Computed values

gaseous Y(OOH)Cl2 by ωB97X-D3(BJ) -> dipole moment μ 2.78 D
gaseous Pt(SiHClCH3)(MeCp)(CH3)2 by ωB97X-D3(BJ) -> dipole moment μ 3.12 D
gaseous WH3(O)F by ωB97X-D3(BJ) -> dipole moment μ 1.24 D
gaseous Ni(CH3C(O)O)Cl by ωB97X-D3(BJ) -> dipole moment μ 3.99 D
gaseous Hf(OH)F3 by ωB97X-D3(BJ) -> dipole moment μ 2.73 D
gaseous Se(NH2)(NEt2), name: amido(diethylamido)selenium by ωB97M-V without VV10//ωB97X-D3(BJ) -> μ 2.17 D
gaseous CrO2(OOH)Cl by ωB97X-D3(BJ) -> dipole moment μ 2.27 D
gaseous MoO(OH)BrCl2 by ωB97X-D3(BJ) -> dipole moment μ 2.20 D
gaseous Co(CF3)(CO)3, name: tricarbonyl(trifluoromethyl)cobalt by ωB97M-V without VV10//ωB97X-D3(BJ) (remark: a ground state's spin is unsure) -> μ 3.82 D
gaseous Hf(CH3S)I3 by ωB97X-D3(BJ) -> dipole moment μ 1.86 D
gaseous LaEt2(OH), name: diethyl(hydroxo)lanthanum by ωB97M-V without VV10//ωB97X-D3(BJ) -> μ 2.34 D
gaseous Se(OiPr)2, name: diisopropoxoselenium by ωB97M-V without VV10//ωB97X-D3(BJ) -> μ 0.49 D
gaseous RhH2(PH2)(CO)3 by ωB97X-D3(BJ) -> dipole moment μ 2.50 D